CdHg₂S₄Zn (space group P3m1), (112̄0) facet, thickness t = 6.1 Å | GGA-PBEsol | E_vac − E_CBM 4.34 eV
SbScSe₂Te (space group Cm), 2D slab, number of layers: 2 | LDA (remark: doubtful) | E_vac − E_CBM 4.17 eV
Cs4KAu5 (space group P4/mmm), (110) surface, 5.9 Å film | r²SCAN | E_vac − E_CBM 1.88 eV
AsTe₂Tl (space group R3m), (112̄0) facet, thickness t = 4.2 Å | HSE03 | E_vac − E_CBM 3.64 eV
Mg₂STe (space group I4̄2d), (110) facet, thickness t = 8.6 Å | HISS | E_vac − E_CBM 2.86 eV
CsIBr2 (space group R-3m), (11-20) surface, 9.6 Å film | WC | E_vac − E_CBM 4.06 eV
F₃Li₂Rb (space group I4/mmm), (100) facet, thickness t = 3.8 Å | r²SCAN | E_vac − E_CBM 0.60 eV
SrH4N2 (space group I41/amd), (110) surface, 5.8 Å film | HSE | E_vac − E_CBM 1.46 eV
Pb4CdSTe4 (space group R-3m), (11-20) surface, 6.6 Å film | GGA-PBEsol | E_vac − E_CBM 4.37 eV
Ga₂N₅Sc₃ (space group Immm), (010) facet, thickness t = 8.9 Å | GGA-PBEsol | E_vac − E_CBM 3.33 eV
Pb₂S₃Se₃Sn₄ (space group P3̄m1), (101̄0) facet, thickness t = 10.8 Å | GGA-PBEsol | E_vac − E_CBM 4.33 eV
AgRbS₃, (001)-oriented slab, around 10 Å in thickness, indices relative to the ordered structure's axes, outermost S exchanged for O | sX-LDA | E_vac − E_CBM 3.03 eV
C₃HfSi₂ (space group Imm2), (100) facet, thickness t = 9.6 Å | HISS | E_vac − E_CBM 2.97 eV
LiZnCl3 (space group Cmc21), sheet, 3 layers | LDA | E_vac − E_CBM 3.73 eV
scheelite-type LuO₄V, (101) facet, thickness t = 4.5 Å | HSE | E_vac − E_CBM 2.88 eV
AuO₂Y (space group P6₃/mmc), (101̄0) facet, thickness t = 9.2 Å | r²SCAN | E_vac − E_CBM 2.59 eV
Hf₂S₃Te (space group C2/m), 2D slab, layer number N = 1 | rVV10 (remark: doubtful) | E_vac − E_CBM 5.12 eV
Mo2S2SeTe, sheet | LDA (remark: doubtful) | E_vac − E_CBM 3.95 eV
Al₂Br₃P₃Si₂ (space group P31m), 2D slab, layer number N = 1 | rev-vdW-DF2 (remark: doubtful) | E_vac − E_CBM 3.92 eV
Sn2TeSe6, neutral Sn-on-Se antisite (next to 1 Sn and 2 Te) in a sheet, 27-atom cell | LDA (remark: doubtful) | E_vac − E_CBM 4.93 eV
MoS₄W (space group Cm), 2D slab, layer number N = 1 | HSE12s | E_vac − E_CBM 4.14 eV
Br₅InK₄ (space group I4/m), (001) facet, thickness t = 9.8 Å | r²SCAN+D4 | E_vac − E_CBM 1.65 eV
SnP2O6F2 (space group P-3), sheet, 2 layers | HLE17 | E_vac − E_CBM 5.74 eV
Al₂MoO₆ (space group P4₂/mnm), (001) facet, thickness t = 8.6 Å | WC | E_vac − E_CBM 3.59 eV
AlPo₂Tl (space group I4/mcm), (101) facet, thickness t = 5.4 Å | HSE | E_vac − E_CBM 3.33 eV
InSbSe₅Sn₂ (space group Cmc2₁), 2D slab, layer number N = 1 | HSE12s | E_vac − E_CBM 3.77 eV
Ca₄F₂O₃ (space group C2/m), (110) facet, thickness t = 12.6 Å | HSE | E_vac − E_CBM 1.35 eV
At₃KRb₂ (space group P3̄m1), (112̄0) facet, thickness t = 5.2 Å | BEEF-vdW | E_vac − E_CBM 2.63 eV
As₂Cs₂In₂O (space group C2/m), (010) facet, thickness t = 8.7 Å | HSE | E_vac − E_CBM 2.61 eV
AsGaInN (space group R3m), (112̄0) facet, thickness t = 3.7 Å | GGA-PBEsol | E_vac − E_CBM 3.84 eV
Pt₃S₃Se₅V (space group Cm), 2D slab, number of layers: 2 | r²SCAN+D3(BJ) (remark: doubtful) | E_vac − E_CBM 5.23 eV
Cd₂SeTe (space group I4̄2d), (110) facet, thickness t = 4.4 Å | HSEsol | E_vac − E_CBM 3.42 eV